First-principles data

[GGA-PBEsol] polar orthorhombic (Pca21) HfO2 with Sb on 18.8% of the cation sites and compensating vacancies on 4.69% of the O sites, stress-free, one quasi-random Hf26Sb6O61 cell, single domain, axis 1 the long one and 3 along the polarization as counted from fluorite (remark: not checked against measurements): C11 = 269 GPa, C22 = 288 GPa, C33 = 300 GPa, C23 = 101 GPa, C13 = 76 GPa, C12 = 98 GPa
[r²SCAN] polar orthorhombic ZrO2 (space group 29) with a cation-site Ce fraction of 3.12%, unstressed, one Zr31CeO64 special quasi-random structure, single-domain, long axis labelled 1, positive 3 along the polarization relative to the fluorite parent phase (remark: not checked against measurements): C11 = 349 GPa, C22 = 384 GPa, C33 = 376 GPa, C23 = 127 GPa, C13 = 103 GPa, C12 = 136 GPa
[GGA-PBEsol] wurtzite Al0.67Sc0.33N with Y on 8.33% of the cation sites, (0001) film at -1% biaxial strain, one quasi-random Al28Sc16Y4N48 cell, single domain (remark: not checked against measurements): C11 = 269 GPa, C12 = 150 GPa, C13 = 131 GPa, C33 = 193 GPa, C44 = 84 GPa
[HSE06] ZrO2:(La,Ta) in the polar Pca2₁ phase, on 6.25% and 6.25% of cation sites respectively, unstressed, one Zr28La2Ta2O64 special quasi-random structure, single-domain, long axis labelled 1, positive 3 along the polarization relative to the fluorite parent phase (remark: not checked against measurements): C11 = 308 GPa, C22 = 385 GPa, C33 = 375 GPa, C23 = 130 GPa, C13 = 92 GPa, C12 = 122 GPa
[GGA-PBEsol] wurtzite AlN with Zn on 8.33% of the cation sites and Zr on 8.33% of the cation sites, stress-free, one quasi-random Al40Zn4Zr4N48 cell, single domain (remark: not checked against measurements): C11 = 335 GPa, C12 = 140 GPa, C13 = 115 GPa, C33 = 296 GPa, C44 = 96 GPa
[r2SCAN+rVV10] polar Pca2₁ ZrO2 containing La on 6.25% of cation sites together with compensating O-site vacancies on 1.56% of O sites, ε_biax = +2%, (111) film, one Zr30La2O63 SQS, monodomain, axes: 1 long, 3 along P (P = 0 in fluorite) (remark: not checked against measurements): C11 = 264 GPa, C22 = 332 GPa, C33 = 340 GPa, C23 = 106 GPa, C13 = 74 GPa, C12 = 89 GPa
[r²SCAN] B-substituted wurtzite AlN (8.33% cation-site substitution), (0001) film, equibiaxial strain +2%, one SQS realization (Al44B4N48), single polarization domain (remark: not checked against measurements): C11 = 379 GPa, C12 = 111 GPa, C13 = 108 GPa, C33 = 339 GPa, C44 = 133 GPa
[r2SCAN+rVV10] B-substituted wurtzite GaN (4.17% cation-site substitution), (0001) film, equibiaxial strain +1%, one SQS realization (Ga46B2N48), single polarization domain (remark: not checked against measurements): C11 = 355 GPa, C12 = 122 GPa, C13 = 96 GPa, C33 = 393 GPa, C44 = 102 GPa
[r2SCAN+rVV10] HfO2:(In,Nb) in the polar Pca2₁ phase, on 6.25% and 6.25% of cation sites respectively, unstressed, one Hf28In2Nb2O64 special quasi-random structure, single-domain, long axis labelled 1, positive 3 along the polarization relative to the fluorite parent phase (remark: not checked against measurements): C11 = 385 GPa, C22 = 407 GPa, C33 = 396 GPa, C23 = 133 GPa, C13 = 111 GPa, C12 = 150 GPa
[r²SCAN] polar Pca2₁ HfO2 containing La on 6.25% of cation sites together with compensating O-site vacancies on 1.56% of O sites, unstressed, one Hf30La2O63 special quasi-random structure, single-domain, long axis labelled 1, positive 3 along the polarization relative to the fluorite parent phase (remark: not checked against measurements): C11 = 343 GPa, C22 = 374 GPa, C33 = 379 GPa, C23 = 126 GPa, C13 = 104 GPa, C12 = 132 GPa
[r²SCAN] La-substituted wurtzite Al0.75Sc0.25N (8.33% cation-site substitution), (0001) film, equibiaxial strain -3%, one SQS realization (Al32Sc12La4N48), single polarization domain (remark: not checked against measurements): C11 = 294 GPa, C12 = 165 GPa, C13 = 120 GPa, C33 = 273 GPa, C44 = 66 GPa
[HSE06] orthorhombic Pca2_1 HfO2 with Al and Gd on 3.12% and 3.12% of the cation sites and compensating V_O on 1.56% of the O sites, unstressed, one Hf30AlGdO63 special quasi-random structure, single-domain, long axis labelled 1, positive 3 along the polarization relative to the fluorite parent phase (remark: not checked against measurements): C11 = 322 GPa, C22 = 401 GPa, C33 = 398 GPa, C23 = 129 GPa, C13 = 90 GPa, C12 = 127 GPa
[GGA-PBEsol] magnesium- and silicon-codoped wurtzite GaN, with 16.7% and 16.7% of cation sites occupied, respectively, (0001) film, equibiaxial strain +2%, one SQS realization (Ga32Mg8Si8N48), single polarization domain (remark: not checked against measurements): C11 = 288 GPa, C12 = 95 GPa, C13 = 89 GPa, C33 = 300 GPa, C44 = 92 GPa
[GGA-PBEsol] polar orthorhombic ZrO2 (space group 29) with a cation-site Te fraction of 3.12%, unstressed, one Zr31TeO64 special quasi-random structure, single-domain, long axis labelled 1, positive 3 along the polarization relative to the fluorite parent phase (remark: not checked against measurements): C11 = 359 GPa, C22 = 367 GPa, C33 = 356 GPa, C23 = 124 GPa, C13 = 112 GPa, C12 = 145 GPa
[r²SCAN] In-substituted wurtzite AlN (8.33% cation-site substitution), (0001) film, equibiaxial strain -1%, one SQS realization (Al44In4N48), single polarization domain (remark: not checked against measurements): C11 = 402 GPa, C12 = 149 GPa, C13 = 107 GPa, C33 = 398 GPa, C44 = 110 GPa
[r²SCAN] wurtzite Al0.67Sc0.33N with Y on 16.7% of the cation sites, (0001) film at -2% biaxial strain, one quasi-random Al24Sc16Y8N48 cell, single domain (remark: not checked against measurements): C11 = 262 GPa, C12 = 151 GPa, C13 = 131 GPa, C33 = 201 GPa, C44 = 78 GPa
[r2SCAN+rVV10] wurtzite AlN with Sr on 4.17% of the cation sites and Zr on 4.17% of the cation sites, stress-free, one quasi-random Al44Sr2Zr2N48 cell, single domain (remark: not checked against measurements): C11 = 354 GPa, C12 = 138 GPa, C13 = 114 GPa, C33 = 329 GPa, C44 = 106 GPa
[r2SCAN+rVV10] sodium- and yttrium-codoped wurtzite ZnO, with 8.33% and 8.33% of cation sites occupied, respectively, zero external stress, random alloy modelled by one Zn40Na4Y4O48 SQS, no domain walls (remark: not checked against measurements): C11 = 173 GPa, C12 = 113 GPa, C13 = 103 GPa, C33 = 158 GPa, C44 = 32 GPa
[r²SCAN] wurtzite Al0.83Sc0.17N with La on 16.7% of the cation sites, stress-free, one quasi-random Al32Sc8La8N48 cell, single domain (remark: not checked against measurements): C11 = 232 GPa, C12 = 129 GPa, C13 = 110 GPa, C33 = 235 GPa, C44 = 65 GPa
[HSE06] polar orthorhombic (Pca21) HfO2 with La on 6.25% of the cation sites, Sc on 6.25% of the cation sites and compensating vacancies on 3.12% of the O sites, stress-free, one quasi-random Hf28La2Sc2O62 cell, single domain, axis 1 the long one and 3 along the polarization as counted from fluorite (remark: not checked against measurements): C11 = 324 GPa, C22 = 367 GPa, C33 = 372 GPa, C23 = 117 GPa, C13 = 92 GPa, C12 = 123 GPa
[r2SCAN+rVV10] polar Pca2₁ Hf0.5Zr0.5O2 containing Y on 6.25% of cation sites together with compensating O-site vacancies on 1.56% of O sites, ε_biax = +2%, (111) film, one Hf15Zr15Y2O63 SQS, monodomain, axes: 1 long, 3 along P (P = 0 in fluorite) (remark: not checked against measurements): C11 = 305 GPa, C22 = 368 GPa, C33 = 368 GPa, C23 = 113 GPa, C13 = 84 GPa, C12 = 110 GPa
[r2SCAN+rVV10] polar orthorhombic (Pca21) HfO2 with W on 12.5% of the cation sites and compensating vacancies on 6.25% of the cation sites, stress-free, one quasi-random Hf26W4O64 cell, single domain, axis 1 the long one and 3 along the polarization as counted from fluorite (remark: not checked against measurements): C11 = 225 GPa, C22 = 326 GPa, C33 = 331 GPa, C23 = 103 GPa, C13 = 55 GPa, C12 = 95 GPa
[LDA] Be-substituted wurtzite ZnO (8.33% cation-site substitution), (0001) film, equibiaxial strain +2%, one SQS realization (Zn44Be4O48), single polarization domain (remark: not checked against measurements): C11 = 222 GPa, C12 = 125 GPa, C13 = 114 GPa, C33 = 210 GPa, C44 = 46 GPa
[GGA-PBEsol] magnesium- and germanium-codoped wurtzite AlN, with 16.7% and 16.7% of cation sites occupied, respectively, zero external stress, random alloy modelled by one Al32Mg8Ge8N48 SQS, no domain walls (remark: not checked against measurements): C11 = 333 GPa, C12 = 124 GPa, C13 = 98 GPa, C33 = 318 GPa, C44 = 97 GPa
[r2SCAN+rVV10] polar Pca2₁ HfO2 containing La on 18.8% of cation sites together with compensating O-site vacancies on 4.69% of O sites, unstressed, one Hf26La6O61 special quasi-random structure, single-domain, long axis labelled 1, positive 3 along the polarization relative to the fluorite parent phase (remark: not checked against measurements; the polar phase is strongly distorted): C11 = 316 GPa, C22 = 345 GPa, C33 = 340 GPa, C23 = 130 GPa, C13 = 111 GPa, C12 = 124 GPa
[LDA] polar orthorhombic (Pca21) ZrO2 with Ta on 6.25% of the cation sites and N on 3.12% of the anion sites, stress-free, one quasi-random Zr30Ta2O62N2 cell, single domain, axis 1 the long one and 3 along the polarization as counted from fluorite (remark: not checked against measurements): C11 = 405 GPa, C22 = 399 GPa, C33 = 385 GPa, C23 = 137 GPa, C13 = 129 GPa, C12 = 165 GPa
[HSE06] Sc-substituted wurtzite AlN (8.33% cation-site substitution), zero external stress, random alloy modelled by one Al44Sc4N48 SQS, no domain walls: C11 = 378 GPa, C12 = 144 GPa, C13 = 119 GPa, C33 = 327 GPa, C44 = 117 GPa
[HSE06] calcium- and tantalum-codoped wurtzite AlN, with 8.33% and 4.17% of cation sites occupied, respectively, zero external stress, random alloy modelled by one Al42Ca4Ta2N48 SQS, no domain walls (remark: not checked against measurements): C11 = 341 GPa, C12 = 135 GPa, C13 = 118 GPa, C33 = 299 GPa, C44 = 105 GPa
[r²SCAN] orthorhombic Pca2_1 ZrO2 with La and Gd on 6.25% and 6.25% of the cation sites and compensating V_O on 3.12% of the O sites, unstressed, one Zr28La2Gd2O62 special quasi-random structure, single-domain, long axis labelled 1, positive 3 along the polarization relative to the fluorite parent phase (remark: not checked against measurements; the polar phase is strongly distorted): C11 = 310 GPa, C22 = 369 GPa, C33 = 368 GPa, C23 = 132 GPa, C13 = 102 GPa, C12 = 131 GPa
[GGA-PBEsol] polar orthorhombic (Pca21) ZrO2 with Ce on 6.25% of the cation sites, (001) film at +3% biaxial strain, one quasi-random Zr30Ce2O64 cell, single domain, axis 1 the long one and 3 along the polarization as counted from fluorite (remark: not checked against measurements): C11 = 154 GPa, C22 = 319 GPa, C33 = 309 GPa, C23 = 99 GPa, C13 = 49 GPa, C12 = 31 GPa
[r2SCAN+rVV10] wurtzite AlN with Zn on 16.7% of the cation sites and Ta on 8.33% of the cation sites, stress-free, one quasi-random Al36Zn8Ta4N48 cell, single domain (remark: not checked against measurements): C11 = 349 GPa, C12 = 139 GPa, C13 = 113 GPa, C33 = 324 GPa, C44 = 100 GPa
[HSE06] Lu-substituted wurtzite AlN (33.3% cation-site substitution), zero external stress, random alloy modelled by one Al32Lu16N48 SQS, no domain walls (remark: not checked against measurements): C11 = 281 GPa, C12 = 136 GPa, C13 = 126 GPa, C33 = 225 GPa, C44 = 89 GPa